First-principles data

r2SCAN molecular dynamics run on Ru(0001), with a full layer of H in fcc hollows, recoil ejection of H from the surface, outermost H atom with 3 H-Ru bonds to the surface, 2.982 eV recoil along the outward surface normal, 1.01 nm² cell, 0 K, single trajectory finished: H restoring force (t = 2.33 fs) = 1.92 eV/Å, H restoring force (t = 5.17 fs) = 2.11 eV/Å, H restoring force (t = 9.47 fs) = 0.83 eV/Å, H restoring force (t = 14.95 fs) = 0.34 eV/Å
DFT (LDA) run on Hf0.5Zr0.5O2 (Pca2₁) doped with Ti at 6.25% of the cation sublattice, Hf15Zr15Ti2O64 SQS (one configuration), (111) film strained biaxially by +1%, collective polarization reversal, anions crossing the cation planes, Pbcm-mediated (remark: not checked against measurements) finished: activation barrier for ferroelectric switching = 146.5 meV per formula unit, energy of the polarization-reversed state with respect to the starting state, for a fixed dopant arrangement = 1.2 meV per formula unit, switched charge density along c divided by two (Ps) = 68.7 μC/cm²
scalar-relativistic Hartree-Fock run on isolated neutral Si–Bi atom pair, lowest state found, head-on (180° c.m. scattering), c.m. energies (remark: not checked against measurements; lacks spin-orbit coupling, which matters here) finished: minimum interatomic separation R_min in a collision at 1 eV = 2.065 Å, minimum interatomic separation R_min in a collision at 3 eV = 1.909 Å, minimum interatomic separation R_min in a collision at 10 eV = 1.668 Å, minimum interatomic separation R_min in a collision at 30 eV = 1.403 Å, minimum interatomic separation R_min in a collision at 100 eV = 1.094 Å
rev-vdW-DF2 run on 2-atom Co cluster on H-covered Si(100)-(2×1), each dimer atom bearing one H, lowest-energy configuration found, surface reaction allowed (remark: the same calculation in r2SCAN+rVV10 missed its lab check; an atom lies within the surface; it reacts with the surface, and a lower structure may well be missing) finished: binding energy per atom relative to isolated adatoms (positive = bound) = -0.02 eV, per-atom energy with the bulk metal as zero = 1.28 eV, per-atom atomization energy of the supported cluster, to free atoms and the bare surface = 3.89 eV